MgPtO3 (R3c, no. 161) was studied in BEEF-vdW (remark: doubtful: it includes the strain energy of another functional's geometry), where its formation energy per atom equals -1.43 eV atom⁻¹.
InLaSe3 (P21/m, no. 11) was studied in MACE-MPA-0 (machine-learned potential), where its formation energy per atom equals -1.23 eV atom⁻¹.